Calculated properties

| crystal | space group | system | method | mass density [g/cm^3] | crystal binding energy relative to isolated atoms [eV/atom] | measured |
|---|---|---|---|---|---|---|
| AlPO$_{4}$ | I4$_{1}$/a | no spin | r²SCAN | 3.05 | 5.72 | AlPO4 (berlinite, P3121): density 2.56 g/cm³ |